Q: What does PBEsol on r2SCAN+rVV10 geometries give for a free-standing (101) film of 6 cation layers cut from tetragonal (P42/nmc) HfO2 (indexed on a 3.6 × 3.6 × 5.2 Å cell, bare, doped with 1 Al for Hf and 1 interstitial H per 45 Å² cell, dopants in the second cation layer) (remark: not checked against measurements; the doped film is only metastable)?
A: The solution energy (taking up corundum and H2O and giving off monoclinic HfO2) is 0.610 eV per Al and the change on doping in the vacuum-level step (face near the dopants minus far face) is -0.21 eV.

Task: estimate the one-shot HSE06 on r2SCAN+rVV10 orbitals and geometries result for a free-standing (101) slab of tetragonal (P42/nmc) ZrO<sub>2</sub> with 6 cation layers (indexed using lattice constants 3.6 × 3.6 × 5.2 Å, uncoated, 1 V_O and 2 Zr-site Al per lateral cell of 45 Å², dopants confined to the outermost cation plane) (remark: not checked against measurements).
Answer: solution energy (taking up corundum and giving off monoclinic ZrO2) 0.479 eV per Al